NbMoGe2Si2 in F222; AM05; density of states within about 0.2 eV of the Fermi level 0.457 states/eV per atom
Ga2Pt2Y in I4/mmm, #139, -4.5% biaxial strain in the (110) plane, other dimensions held; optB88-vdW; density of states within about 0.2 eV of the Fermi level 0.509 states/eV per atom
L12 Ir3Ta in Pm-3m, #221, +2.25% biaxial strain in the (001) plane; LDA; density of states within about 0.2 eV of the Fermi level 0.409 states/eV per atom; mean Fermi velocity 5.761 10⁵ m/s
AlCrTaC in P-3m1, #164, at 20 GPa; PBEsol; density of states within about 0.2 eV of the Fermi level 0.375 states/eV per atom
PtIrSi2 in P21/m, #11, +1.5% biaxial strain in the (100) plane; PBEsol; density of states within about 0.2 eV of the Fermi level 0.137 states/eV per atom; energy relative to the unstrained cell 8.080 meV/atom; mean in-plane stress, positive in tension 5.887 GPa
TlPb2 in P6/mmm; vdW-DF-cx; density of states within about 0.2 eV of the Fermi level 0.512 states/eV per atom
LiCaAgAl in F-43m, at 10 GPa; r2SCAN; density of states within about 0.2 eV of the Fermi level 0.471 states/eV per atom; mean Fermi velocity 5.154 10⁵ m/s
CrNbS4 in P-6m2, +1% biaxial strain in the (0001) plane; rVV10 (remark: doubtful); density of states within about 0.2 eV of the Fermi level 0.541 states/eV per atom; energy relative to the unstrained cell 2.009 meV/atom; mean in-plane stress, positive in tension 1.985 GPa
beta-GaCo; PBEsol; density of states within about 0.2 eV of the Fermi level 0.596 states/eV per atom; mean Fermi velocity 2.618 10⁵ m/s
CoIrRuTa in Pmmm, #47, +1.6% uniaxial strain along [100]; WC; density of states within about 0.2 eV of the Fermi level 0.861 states/eV per atom; mean Fermi velocity 3.917 10⁵ m/s
ordered Si0.5Sn0.5 in P63/mmc, #194; revTPSS; density of states within about 0.2 eV of the Fermi level 0.493 states/eV per atom
TiNbSr2O6 in I4/m, #87; PBE; density of states within about 0.2 eV of the Fermi level 0.221 states/eV per atom